Calculated properties

ZrO₂ (Pca2₁) doped with Ge at 6.25% of the cation sublattice, (111) film, 0% biaxial strain, one Zr₃₀Ge₂O₆₄ SQS by r2SCAN+rVV10 => mean Born effective charge of Ge 4.46 e, mean Born effective charge of Zr 5.36 e, mean Born effective charge of O -2.65 e
tetragonal (P42/nmc) Hf0.5Zr0.5O2 with Ge on 6.25% of the cation sites, clamped to the polar phase's (001) plane at -3% biaxial strain, in its own lowest orientation, one quasi-random Hf15Zr15Ge2O64 cell by r2SCAN+rVV10 (remark: the tetragonal cell is distorted, and is tetragonal only on average) => mean Born effective charge of Ge 3.98 e, mean Born effective charge of Hf 5.23 e, mean Born effective charge of Zr 5.31 e, mean Born effective charge of O -2.59 e